First-principles data

Calculations on orthorhombic Ag₃TaTe₂Se₂ (Cmm2) (temp. 300 K) with r2SCAN+rVV10 yield a frequency at 50% cumulative lattice thermal conductivity of 18 cm-1 and a frequency at 90% cumulative lattice thermal conductivity of 43 cm-1.

With r2SCAN+SOC, we obtain for electrons in the conduction band of orthorhombic cesium sodium titanium oxide (CsNaTiO₃) (Cmcm) a thermopower S with 1e+18 carriers/cm³ at 600 K of -700 μV K⁻¹, a thermopower S with 1e+19 carriers/cm³ at 600 K of -502 μV K⁻¹, a thermopower S with 1e+20 carriers/cm³ at 600 K of -306 μV K⁻¹ and a thermopower S with 1e+21 carriers/cm³ at 600 K of -128 μV K⁻¹.

With DFT-r2SCAN, we obtain for tetragonal Cu₂InBSe₄ (I-4) (temp. 600 K) a median heat-carrier MFP of 33 nm, a median phonon group velocity (heat-carrying modes) of 2.2 km s⁻¹ and a median phonon lifetime (heat-carrying modes) of 14 ps.

Calculations on p-type carriers in monoclinic Ag₂SiSe₃ (P2₁/c) with HSE06+SOC yield a maximum power factor per unit relaxation time (PF/τ) at room temperature of 10 ×10¹⁰ W/(m K² s), a maximum power factor per unit relaxation time (PF/τ) at 600 K of 16 ×10¹⁰ W/(m K² s) and a maximum power factor per unit relaxation time (PF/τ) at 900 K of 18 ×10¹⁰ W/(m K² s).

With DFT-r2SCAN, we obtain for rhombohedral lithium lead oxide (Li₈PbO₆) (R-3) a static εr of 12.0.

Calculations on monoclinic mercury zinc selenide (HgZnSe₂) (Cm) with HSE06+SOC yield a σ/τ in the direction of maximum conductivity at zero doping and T = 600 K of 0.00094 ×10¹⁸ per Ω m s, a σ/τ in the direction of maximum conductivity at zero doping and T = 900 K of 0.027 ×10¹⁸ per Ω m s, an undoped electrical conductivity over relaxation time along the second principal axis at 600 K of 0.00081 ×10¹⁸ per Ω m s, an undoped electrical conductivity over relaxation time along the second principal axis at 900 K of 0.024 ×10¹⁸ per Ω m s, an undoped σ/τ along the least conducting axis at 600 K of 0.00076 ×10¹⁸ per Ω m s and an undoped σ/τ along the least conducting axis at 900 K of 0.023 ×10¹⁸ per Ω m s.

With DFT-r2SCAN, we obtain for Ca2LaRuO6 (Pc) (remark: without LO-TO splitting) a highest-frequency Γ mode without LO–TO splitting of 700 cm-1.

With DFT-r2SCAN, we obtain for rhombohedral lithium tantalum niobium oxide (Li₂TaNbO₆) (R3) (temp. 600 K) a κL of 2.7 W m-1 K-1, a lattice thermal conductivity κ_pure of isotopically pure material of 2.7 W m-1 K-1, a lattice thermal conductivity at a grain size of 100 nm of 2.4 W m-1 K-1, a thermal diffusivity due to phonons of 0.74 mm²/s, an isochoric heat capacity Cv of 3.62 MJ/(m³ K) and a specific-heat-weighted anharmonic phonon linewidth in percent of frequency of 7.3.

With r2SCAN+rVV10, we obtain for tetragonal magnesium manganese selenide (MgMnSe₂) (P-4m2) an rms vibrational amplitude of magnesium along a single axis at T = 298 K of 0.127 Å, an rms vibrational amplitude of manganese along a single axis at T = 298 K of 0.127 Å and an rms vibrational amplitude of selenium along a single axis at T = 298 K of 0.118 Å.

With DFT-r2SCAN, we obtain for monoclinic strontium silver zirconium sulfide (Sr₂Ag₂ZrS₅) (C2/m) an Ag–S nearest-neighbor distance of 2.51 Å, a Zr–S nearest-neighbor distance of 2.54 Å and a Sr–S nearest-neighbor distance of 3.00 Å.

With DFT-r2SCAN, we obtain for rhombohedral zinc gallium aluminum selenide (Zn₃GaAlSe₆) (R3) (temp. 600 K) a cubic force at classical thermal amplitudes (% of harmonic) of 27, a percentage of the inverse lifetime of heat-carrying phonons due to four-phonon collisions of 15 and a wave-like tunneling share of κL in percent of 5.

With DFT-r2SCAN, we obtain for monoclinic Ca₅N₂S₂ (C2/m) a static εr of 15.0.